* La3Zn3Sn2 [#63]: r2SCAN plasma frequency 1.91 eV, rms Fermi velocity 2.56 ×10⁵ m/s, resistivity times mean free path 37.4 ×10⁻¹⁶ Ω m², lowest plasma frequency 1.45 eV, highest plasma frequency 2.42 eV, resistivity times mean free path along best axis 23.6 ×10⁻¹⁶ Ω m²
* Y4BiAs2 [#63]: r2SCAN+rVV10 quadrupole coupling size (As) 12.8 MHz, highest NQR line (As) 6.42 MHz
* Mg2TiTa2O8 [#15]: r2SCAN+U Curie Weiss temperature -113 K
* SrLa2Au2 [#127]: r2SCAN interband ε2 (3 eV) 4.4, interband ε2 (5 eV) 7.2
* Na3BiPu2Te6 [#12]: r2SCAN+rVV10 energy of formation -1.12 eV/atom
* Ba2Rh5Si4 [#69]: r2SCAN colour CIELAB (L*) 74, colour CIELAB (a*) -1, colour CIELAB (b*) 11, colour CIELAB (C*) 11
* ThNi2B2C [I4/mmm]: r2SCAN reflectance (450 nm) 49 %, reflectance (550 nm) 53 %, reflectance (633 nm) 50 %, reflectance (650 nm) 49 %
* MgInTe2 [#166]: r2SCAN+rVV10 field gradient's asymmetry (Te) 0.00
* BaGeS3 [C2/m]: r2SCAN+rVV10 shifted to the HSE06 gap refractive index at 589 nm (at 32° from c) 2.26, refractive index at 589 nm (at 33° from a) 2.42, refractive index at 589 nm (along b) 2.42
* ι-Ce7O12: r2SCAN+U (remark: metallic, and in good metals electrons carry most of the heat) bulk over shear modulus 2.45, longitudinal sound speed 5.88 km/s, transverse sound speed 3.02 km/s, mean sound speed 3.38 km/s, Debye temperature 402 K, minimum lattice thermal conductivity 1.1 W/(m K)
* AuScSnS3 [#62]: r2SCAN shifted to the HSE06 gap refractive index at long wavelengths 3.27, electronic permittivity 10.7, refractive index at 589 nm 4.03, birefringence at long wavelengths 0.193, birefringence at 589 nm 0.785, onset of direct absorption at 1 per μm 1.66 eV
* Lu2FeAl4Ge2 [#139]: r2SCAN plasma frequency 2.53 eV, rms Fermi velocity 3.36 ×10⁵ m/s, resistivity times mean free path 28.3 ×10⁻¹⁶ Ω m², lowest plasma frequency 2.38 eV, highest plasma frequency 2.59 eV, resistivity times mean free path along best axis 28.0 ×10⁻¹⁶ Ω m²